DFT results

crystal; symmetry; case; method; electronic density of states near the Fermi level (within about 0.4 eV) [states/eV per atom]
L12 NbRu3; Pm-3m; point defect Li_Ru, 1 of 24 replaced; MS-B86bl; 1.029